Simulation summary

Ga2Co6NbHfTa2 (P3m1) | r²SCAN | density of electronic states g(E) within roughly 0.4 eV on either side of the Fermi level: 1.139 states/eV per atom
Ti3Se4 (P63/m), Te substituting for Se (4-fold site), 1 in 16 | BLYP | density of electronic states g(E) within roughly 0.4 eV on either side of the Fermi level: 0.613 states/eV per atom
magnesium tin nitride (P-6m2), neutral interstitial Li (Li(i)), 32-atom simulation cell | GGA-PBE | density of electronic states g(E) within roughly 0.4 eV on either side of the Fermi level: 0.047 states/eV per atom
ordered Si0.5Sn0.5 (R3m) | GGA-PBE (remark: doubtful) | density of electronic states g(E) within roughly 0.4 eV on either side of the Fermi level: 0.125 states/eV per atom
Ga3AsSb2 (P3m1), Cd-for-Ga substitution (Cd(Ga)) (next to 1 As and 3 Sb), 1 out of 12 | GGA-PBE | density of electronic states g(E) within roughly 0.4 eV on either side of the Fermi level: 0.133 states/eV per atom
W3Mo2Si10 (Fmmm) | WC | density of electronic states g(E) within roughly 0.4 eV on either side of the Fermi level: 0.124 states/eV per atom
Mo5B2Si (T2), Cr-for-Mo substitution (Cr(Mo)) (4-fold site), 5% Cr doping | GGA-PBEsol | density of electronic states g(E) within roughly 0.4 eV on either side of the Fermi level: 0.638 states/eV per atom
NbMo2TiS8 (P3m1), Sb-for-Mo substitution (Sb(Mo)) (site 2 of 2), 1 out of 6 | SCAN | density of electronic states g(E) within roughly 0.4 eV on either side of the Fermi level: 0.376 states/eV per atom